We ran rVV10 on a Si atom occupying a Bi lattice site (site 7 of 8) in Bi4S3Se3 [Pm] (1 in 16) and found that its lattice constant a is 11.28 Å, its lattice constant b is 4.155 Å, its lattice constant c is 11.99 Å, its mean distance from the doped site to its 7 nearest neighbours is 2.866 Å and its change in volume per atom is 1.087 %.

When the (110) surface of yttrium aluminum nitride YAl2N3 [Cmc21] (5.0 Å film) is calculated with DFT (PBE) (remark: doubtful: it includes the strain energy of another functional's geometry), the surface energy is 1.51 J/m2.